First-principles data

rhombohedral SnGe$_4$Te$_4$Se (R3m, no. 160), holes in the valence band / r2SCAN with spin–orbit coupling (remark: The undoped crystal's own electrons and holes change the coefficient by 10 μV/K or more up to 10¹⁸ per cm³ at 600 K and up to 10¹⁹ at 900 K, and the second set's often at heavier doping and lower temperature too. Those values hang on the gap, and on giving electrons and holes the same relaxation time. r2SCAN usually makes a gap too narrow. HSE06 gives these bands a gap of 0.61 eV) / highest power factor over relaxation time (600 K): 53 ×10¹⁰ W/(m K² s) / highest power factor over relaxation time (900 K): 88 ×10¹⁰ W/(m K² s)
monoclinic BiSO$_4$F (C2/m, no. 12), holes in the valence band / HSE06 with spin–orbit coupling / highest power factor over relaxation time (300 K): 17 ×10¹⁰ W/(m K² s) / highest power factor over relaxation time (600 K): 28 ×10¹⁰ W/(m K² s) / highest power factor over relaxation time (900 K): 31 ×10¹⁰ W/(m K² s)
orthorhombic calcium zirconate (Cmcm, no. 63), holes in the valence band / r2SCAN with spin–orbit coupling / highest power factor over relaxation time (300 K): 30 ×10¹⁰ W/(m K² s) / highest power factor over relaxation time (600 K): 47 ×10¹⁰ W/(m K² s) / highest power factor over relaxation time (900 K): 50 ×10¹⁰ W/(m K² s)
tetradymite-type Sb$_2$Te$_2$Se, mobile electrons / r2SCAN with spin–orbit coupling (remark: The undoped crystal's own electrons and holes change the coefficient by 10 μV/K or more up to 10¹⁸ per cm³ at 300 K, up to 10¹⁹ at 600 K and up to 10¹⁹ at 900 K, and the second set's often at heavier doping and lower temperature too. Those values, of which some even have their sign reversed, hang on the gap, and on giving electrons and holes the same relaxation time. r2SCAN usually makes a gap too narrow. HSE06 gives these bands a gap of 0.03 eV) / highest power factor over relaxation time (300 K): 13 ×10¹⁰ W/(m K² s)
monoclinic Ga$_4$Y$_2$Sr$_6$O$_{15}$ (C2, no. 5), holes in the valence band / r2SCAN with spin–orbit coupling (remark: The holes are so heavy that they may hop rather than move in bands, which the calculation assumes) / highest power factor over relaxation time (600 K): 7.4 ×10¹⁰ W/(m K² s) / highest power factor over relaxation time (900 K): 8.1 ×10¹⁰ W/(m K² s)
LiTcO4·3H2O (P63mc), holes / HSE06 with spin–orbit coupling (remark: The holes are so heavy that they may hop rather than move in bands, which the calculation assumes) / highest power factor over relaxation time (300 K): 12 ×10¹⁰ W/(m K² s)
trigonal MoW$_2$Te$_4$Se$_2$ (P3m1, no. 156), holes in the valence band / r2SCAN with spin–orbit coupling (remark: The undoped crystal's own electrons and holes change the coefficient by 10 μV/K or more up to 10¹⁸ per cm³ at 300 K, up to 10¹⁹ at 600 K and up to 10²⁰ at 900 K, and the second set's often at heavier doping and lower temperature too. Those values, of which some even have their sign reversed, hang on the gap, and on giving electrons and holes the same relaxation time. r2SCAN usually makes a gap too narrow. HSE06 gives these bands a gap of 0.38 eV) / highest power factor over relaxation time (300 K): 2.4 ×10¹⁰ W/(m K² s) / highest power factor over relaxation time (600 K): 5.6 ×10¹⁰ W/(m K² s) / highest power factor over relaxation time (900 K): 13 ×10¹⁰ W/(m K² s)
orthorhombic strontium bromide (Pnma, no. 62), mobile electrons / HSE06 with spin–orbit coupling / highest power factor over relaxation time (600 K): 12 ×10¹⁰ W/(m K² s) / highest power factor over relaxation time (900 K): 24 ×10¹⁰ W/(m K² s)
La2AlN3 (C2/c), holes / r2SCAN with spin–orbit coupling / highest power factor over relaxation time (600 K): 27 ×10¹⁰ W/(m K² s) / highest power factor over relaxation time (900 K): 33 ×10¹⁰ W/(m K² s)
Mg3V2O8 (Cmce), electrons / HSE06 with spin–orbit coupling (remark: The electrons are so heavy that they may hop rather than move in bands, which the calculation assumes) / highest power factor over relaxation time (600 K): 13 ×10¹⁰ W/(m K² s) / highest power factor over relaxation time (900 K): 12 ×10¹⁰ W/(m K² s)
TlInS2-III (P63/mmc), holes / r2SCAN with spin–orbit coupling (remark: The undoped crystal's own electrons and holes change the coefficient by 10 μV/K or more up to 10¹⁸ per cm³ at 600 K and up to 10¹⁹ at 900 K, and the second set's often at heavier doping and lower temperature too. Those values hang on the gap, and on giving electrons and holes the same relaxation time. r2SCAN usually makes a gap too narrow. HSE06 gives these bands a gap of 0.82 eV) / highest power factor over relaxation time (900 K): 30 ×10¹⁰ W/(m K² s)
CdPd3O4 (Pm-3n), electrons / HSE06 with spin–orbit coupling / highest power factor over relaxation time (300 K): 2.9 ×10¹⁰ W/(m K² s) / highest power factor over relaxation time (600 K): 7.8 ×10¹⁰ W/(m K² s) / highest power factor over relaxation time (900 K): 14 ×10¹⁰ W/(m K² s)
orthorhombic Sr$_2$PO$_3$N (Pnma, no. 62), mobile electrons / r2SCAN with spin–orbit coupling / highest power factor over relaxation time (600 K): 10 ×10¹⁰ W/(m K² s) / highest power factor over relaxation time (900 K): 19 ×10¹⁰ W/(m K² s)
monoclinic VTaO$_5$ (P2$_1$/c, no. 14), holes in the valence band / r2SCAN with spin–orbit coupling / highest power factor over relaxation time (900 K): 21 ×10¹⁰ W/(m K² s)
rhombohedral ordered Ga$_{0.5}$Al$_{1.5}$O$_3$ (R$\bar{3}$, no. 148), holes in the valence band / r2SCAN with spin–orbit coupling / highest power factor over relaxation time (600 K): 39 ×10¹⁰ W/(m K² s)
hexagonal Ba(ClO$_4$)$_2$·3H$_2$O (P6$_3$/m, no. 176), holes in the valence band / HSE06 with spin–orbit coupling (remark: The holes are so heavy that they may hop rather than move in bands, which the calculation assumes) / highest power factor over relaxation time (600 K): 11 ×10¹⁰ W/(m K² s) / highest power factor over relaxation time (900 K): 8.8 ×10¹⁰ W/(m K² s)
Y3Pd2Si3 (Cmcm), holes / r2SCAN with spin–orbit coupling (remark: The undoped crystal's own electrons and holes change the coefficient by 10 μV/K or more up to 10²¹ per cm³ at 300 K, up to 10²¹ at 600 K and up to 10²¹ at 900 K, and the second set's often at heavier doping and lower temperature too. Those values hang on the overlap, and on giving electrons and holes the same relaxation time. HSE06 gives these bands no gap) / highest power factor over relaxation time (300 K): 0.27 ×10¹⁰ W/(m K² s) / highest power factor over relaxation time (900 K): 2.9 ×10¹⁰ W/(m K² s)
monoclinic La$_2$Te$_4$O$_{11}$ (C2/c, no. 15), holes in the valence band / r2SCAN with spin–orbit coupling / highest power factor over relaxation time (300 K): 5.1 ×10¹⁰ W/(m K² s) / highest power factor over relaxation time (600 K): 8.2 ×10¹⁰ W/(m K² s) / highest power factor over relaxation time (900 K): 10 ×10¹⁰ W/(m K² s)
MgS (R3m), holes / r2SCAN with spin–orbit coupling / highest power factor over relaxation time (600 K): 23 ×10¹⁰ W/(m K² s)
monoclinic RbLuS$_2$O$_8$ (P2/c, no. 13), holes in the valence band / r2SCAN with spin–orbit coupling (remark: The holes are so heavy that they may hop rather than move in bands, which the calculation assumes) / highest power factor over relaxation time (600 K): 6.2 ×10¹⁰ W/(m K² s) / highest power factor over relaxation time (900 K): 5.9 ×10¹⁰ W/(m K² s)
orthorhombic barium germanate (P2$_1$2$_1$2$_1$, no. 19), holes in the valence band / HSE06 with spin–orbit coupling (remark: The holes are so heavy that they may hop rather than move in bands, which the calculation assumes) / highest power factor over relaxation time (600 K): 18 ×10¹⁰ W/(m K² s)
orthorhombic ordered Ba$_{1.5}$Sr$_{0.5}$Sn (Ibam, no. 72), mobile electrons / r2SCAN with spin–orbit coupling (remark: The undoped crystal's own electrons and holes change the coefficient by 10 μV/K or more up to 10¹⁸ per cm³ at 300 K, up to 10¹⁹ at 600 K and up to 10²⁰ at 900 K, and the second set's often at heavier doping and lower temperature too. Those values, of which some even have their sign reversed, hang on the gap, and on giving electrons and holes the same relaxation time. r2SCAN usually makes a gap too narrow) / highest power factor over relaxation time (300 K): 21 ×10¹⁰ W/(m K² s) / highest power factor over relaxation time (600 K): 37 ×10¹⁰ W/(m K² s) / highest power factor over relaxation time (900 K): 45 ×10¹⁰ W/(m K² s)
rhombohedral Sn$_3$Bi$_2$Se$_6$ (R$\bar{3}$m, no. 166), mobile electrons / HSE06 with spin–orbit coupling / highest power factor over relaxation time (300 K): 2.5 ×10¹⁰ W/(m K² s) / highest power factor over relaxation time (600 K): 12 ×10¹⁰ W/(m K² s) / highest power factor over relaxation time (900 K): 24 ×10¹⁰ W/(m K² s)
hexagonal CuMg$_2$Ca$_2$P$_3$ (P6$_3$/mmc, no. 194), mobile electrons / r2SCAN with spin–orbit coupling (remark: The undoped crystal's own electrons and holes change the coefficient by 10 μV/K or more up to 10¹⁹ per cm³ at 900 K, and the second set's often at heavier doping and lower temperature too. Those values hang on the gap, and on giving electrons and holes the same relaxation time. r2SCAN usually makes a gap too narrow. HSE06 gives these bands a gap of 1.15 eV) / highest power factor over relaxation time (300 K): 12 ×10¹⁰ W/(m K² s) / highest power factor over relaxation time (600 K): 33 ×10¹⁰ W/(m K² s) / highest power factor over relaxation time (900 K): 63 ×10¹⁰ W/(m K² s)